DFT results

At the rev-vdW-DF2 level, the reaction Ni(acac)* → Ni* + acac* on Ni/Si-terminated NiSi(111) (acac: acetylacetonate) (remark: the barrier may be far too high, as the path may not begin at the reactant's lowest pose) shows a transition-state Ni–O bond length for the bond being broken of 3.15 Å, a magnitude of the imaginary vibrational wavenumber at the saddle point, slab kept rigid of 56 cm^-1, a net Bader charge of the adsorbate at the transition state of -1.17 e and a ZPVE correction to the forward barrier height of 0.01 eV.